{"compound": "SrFeCr2O8", "space_group": "P-3m1", "system": "under uniaxial strain of +2% in the [11-20] direction", "method": "DFT (PBEsol)", "density of states within about 0.4 eV of the Fermi level [states/eV per atom]": 0.259, "spin polarisation near the Fermi level [%]": -97.85, "largest spin moment on one atom [μB]": 3.420, "energy relative to the unstrained cell [meV/atom]": 1.232, "uniaxial stress, positive in tension [GPa]": 1.392}
{"compound": "Cu2Sn2Te3", "space_group": "P21/c", "system": "under an applied pressure of 2 GPa", "method": "HSE06 hybrid DFT", "density of states within about 0.4 eV of the Fermi level [states/eV per atom]": 0.193}
{"compound": "Ti3Ru3IrPt2Sn3", "space_group": "Imm2", "system": "+2.25% strain along the [100] axis, no transverse cell relaxation", "method": "HSE06 hybrid DFT", "remark": "doubtful: the average over energy may be far from the value at the Fermi level itself, and can even change the other way", "density of states within about 0.4 eV of the Fermi level [states/eV per atom]": 0.230}
{"compound": "C20H10N4Se2", "space_group": "P-1", "method": "HSE06+D3(BJ)", "density of states within about 0.4 eV of the Fermi level [states/eV per atom]": 0.056}
{"compound": "In6N2P3Sb", "space_group": "Pm", "method": "r²SCAN-L", "density of states within about 0.4 eV of the Fermi level [states/eV per atom]": 0.090}
{"compound": "Sn2Pt3S5Se5", "space_group": "P3m1", "system": "under an applied pressure of 4 GPa", "method": "TPSS", "density of states within about 0.4 eV of the Fermi level [states/eV per atom]": 0.140}
{"compound": "Pt5SSe8Te", "space_group": "P3m1", "system": "+1% biaxial strain in the (0001) plane", "method": "r²SCAN-L", "density of states within about 0.4 eV of the Fermi level [states/eV per atom]": 0.293}
{"compound": "Cu2SnSiBr12", "space_group": "P-1", "method": "DFT (PBEsol)", "density of states within about 0.4 eV of the Fermi level [states/eV per atom]": 0.357}
{"compound": "NaPdAu3C6N6", "space_group": "P312", "method": "vdW-DF2", "remark": "doubtful: the average over energy may be far from the value at the Fermi level itself, and can even change the other way", "density of states within about 0.4 eV of the Fermi level [states/eV per atom]": 0.332}
{"compound": "TiV3O8", "space_group": "Pm", "system": "+2.4% shear deformation between [100] and [010]", "method": "DFT (PBEsol)", "density of states within about 0.4 eV of the Fermi level [states/eV per atom]": 0.360, "spin polarisation near the Fermi level [%]": 73.33, "largest spin moment on one atom [μB]": 1.066, "energy relative to the unstrained cell [meV/atom]": 0.676, "shear stress [GPa]": 0.572}
{"compound": "Pt7Ge4", "space_group": "Imm2", "method": "BEEF-vdW", "density of states within about 0.4 eV of the Fermi level [states/eV per atom]": 0.346}
{"compound": "CrZn3", "space_group": "I4/mmm", "system": "spins alternating (100) planes", "method": "HSE06 hybrid DFT", "density of states within about 0.4 eV of the Fermi level [states/eV per atom]": 0.349, "largest spin moment on one atom [μB]": 3.732}
{"compound": "ordered EuRhAl4Si0.5Ge1.5", "space_group": "I4mm", "system": "under an applied pressure of 8 GPa", "method": "r2SCAN meta-GGA", "density of states within about 0.4 eV of the Fermi level [states/eV per atom]": 0.435, "largest spin moment on one atom [μB]": 6.466}
{"compound": "MgY2Zn2Cd2", "space_group": "P-1", "system": "P-1 configuration, 29% heteroatomic pairs", "method": "HSE03", "density of states within about 0.4 eV of the Fermi level [states/eV per atom]": 0.521}
{"compound": "AlB2Sb3", "space_group": "P63mc", "method": "MS-B86bl", "density of states within about 0.4 eV of the Fermi level [states/eV per atom]": 0.137}
{"compound": "Ba3ScRu2O9", "space_group": "P-3m1", "method": "TM", "density of states within about 0.4 eV of the Fermi level [states/eV per atom]": 0.491, "largest spin moment on one atom [μB]": 1.324}
{"compound": "AlBNSb", "space_group": "P3m1", "system": "under an applied pressure of 4 GPa", "method": "DFT-LDA", "density of states within about 0.4 eV of the Fermi level [states/eV per atom]": 0.155}
{"compound": "Ge4P5N3", "space_group": "R3", "system": "at the lattice parameters of Sn4P5N3", "method": "DFT-LDA", "density of states within about 0.4 eV of the Fermi level [states/eV per atom]": 0.314}
{"compound": "Zr4HfCrN6", "space_group": "C2/m", "method": "r2SCAN meta-GGA", "density of states within about 0.4 eV of the Fermi level [states/eV per atom]": 0.281, "spin polarisation near the Fermi level [%]": -18.47, "largest spin moment on one atom [μB]": 1.776}
{"compound": "Ta2NbW8", "space_group": "C2/m", "system": "under an applied pressure of 3 GPa", "method": "r2SCAN meta-GGA", "density of states within about 0.4 eV of the Fermi level [states/eV per atom]": 0.402}
{"compound": "Al2W2O7", "space_group": "C2/m", "system": "under an applied pressure of 2.5 GPa", "method": "LDA+SOC", "density of states within about 0.4 eV of the Fermi level [states/eV per atom]": 0.253}
{"compound": "LaCu3O4", "space_group": "Pm-3n", "system": "under an applied pressure of 8 GPa", "method": "r²SCAN+D3(BJ)-ATM", "density of states within about 0.4 eV of the Fermi level [states/eV per atom]": 0.389}
{"compound": "VRhPtPd", "space_group": "P4mm", "method": "r²SCAN+rVV10", "density of states within about 0.4 eV of the Fermi level [states/eV per atom]": 0.909}
{"compound": "CoTi2O4", "space_group": "Fd-3m", "method": "r2SCAN meta-GGA", "remark": "doubtful", "density of states within about 0.4 eV of the Fermi level [states/eV per atom]": 0.441, "spin polarisation near the Fermi level [%]": -82.87, "largest spin moment on one atom [μB]": 2.436}